PRhTa (Pnma, No. 62) by r2SCAN, from the optical spectrum => plasma energy of the free electrons 3.20 eV
As₂CsCu₄ (R3̄m, No. 166) by r2SCAN => volume 19.5 Å³/atom
ZnAl2S4 (R-3m) by r2SCAN => density 2.85 g/cm³, energy above competing phases 106 meV/atom, cohesive energy 4.02 eV/atom; vs measured: ZnAl2S4 (wurtzite, P63mc): density = 2.65 g/cm³ (direct experimental density, not x-ray)
Li₃NaO₅W (P2₁, No. 4) by r2SCAN => calculated band gap 3.89 eV
NaBr2(ClO2) (C2), gap: HSE06, wavelength: 589, thickness: 500 by r2SCAN with independent particles and HSE06's gap, at 589 nm => refractive index at 589 nm, if that lies below the direct gap 2.09, birefringence at 589 nm, if that lies below the direct gap 1.341
AgBiPd₂ (Fm3̄m, No. 225) by r2SCAN => density 12.10 g/cm³, energy above competing phases 17 meV/atom, cohesive energy 3.53 eV/atom, states at Fermi level 0.34 per eV per atom
AgPb₄Pd (I422, No. 97) by r2SCAN => volume 24.8 Å³/atom
BeCa₂Pd₃ (R3̄m, No. 166) by PBEsol => phonon-limited resistivity at 300 K along the best direction 9.13 μΩ cm, ratio of the highest to the lowest resistivity by direction 1.67, phonon-limited resistivity at 77 K by Ziman's formula 1.78 μΩ cm, rise of the phonon-limited resistivity with temperature at 300 K 0.381 % per K, Drude lifetime of the electrons at 300 K 23.2 fs, plasma energy in PBEsol 4.11 eV
La2CeO5 (R-3m) by r2SCAN => bulk modulus 140 GPa
CaHgOBr2 (P21/c) by r2SCAN+rVV10 => formation energy -1.63 eV/atom
H₈Mg₂RuSr (P3̄m1, No. 164) by HSE06 => calculated band gap 3.83 eV
rock-salt potassium iodide by HSE06 => calculated least direct gap 5.03 eV, calculated band gap with spin-orbit coupling 4.69 eV; vs measured: band gap = 6.3 eV (rocksalt, 80 K, direct, Γ15(3/2)-Γ1 interband threshold, optical absorption), band gap = 6.0 eV (rocksalt)
LaRuSn (Pnma, No. 62) by r2SCAN => density 8.51 g/cm³, energy above competing phases 42 meV/atom, cohesive energy 5.08 eV/atom, states at Fermi level 0.61 per eV per atom
FSZr (Pmmn, No. 59) by r2SCAN+rVV10 => net magnetic moment 0.00 μB/atom
ZnHfS3 (Cmc21) by r2SCAN+rVV10 => density-of-states mass of the electrons 2.32 mₑ, electron mass in the lightest direction 0.32 mₑ, electron mass in the heaviest direction 5.81 mₑ, electrons' distance to the next band at their edge 0.29 eV, density-of-states mass of the holes 2.46 mₑ, hole mass in the lightest direction 0.83 mₑ
Pb2TiO4 (I4/mmm) by r2SCAN => calculated band gap 1.66 eV